| formula | case | theory | remark | result |
|---|---|---|---|---|
| SiH₃I adspecies on the Si termination of C54 TiSi₂(111) | - | r2SCAN+rVV10//rev-vdW-DF2 | the same calculation in rev-vdW-DF2 missed its lab check on binding energies; a pose with a barely broken bond is lower; some starts fell apart, so it may be short-lived | ΔG_ads (harmonic approximation, 200 °C, 10 Pa) 0.78 eV; ΔG_ads (harmonic approximation, 300 °C, 10 Pa) 1.00 eV; ΔG_ads (harmonic approximation, 400 °C, 10 Pa) 1.22 eV |
| interstitial H in amorphous In-Zn-O with an In/Zn atomic ratio of 1/1 | N = 162 atoms, sample 7, E_F − E_CBM = 0, with respect to ½H₂ | DD-PBE0 | a learned potential made the glass; not checked against measurements | formation energy at the most stable site in charge state +1 -1.13 eV; defect formation energy at the lowest-energy site (q = -1, only the hydride counted for q = -1) 0.57 eV |